Simulation summary

When Mg on B's site in BN (F-43m) (charge +1, spin 1, about C3v symmetry, nucleus: B with 4 N at 1.56 to 1.57 Å, 2.77 Å from the atom with the most spin, mean of 3 alike) is calculated with DFT-HSE06 (remark: probably depends on the cell's size; in a test radical the isotropic part was over 25% off the all-electron value), the isotropic hyperfine parameter a for ¹¹B is -2.28 MHz and the A_dip(¹¹B) (A∥ = A_iso + 2A_dip) is 0.24 MHz.